Computed values

DFT-LDA gives Al₄NiCuCo₂Ru₄ (C2/m, monoclinic) (remark: doubtful) an excess enthalpy over a mechanical mixture of Cmmm Ru₂CoCuAl₂ and Cmmm Ru₂CoNiAl₂ of 0.747 meV per atom.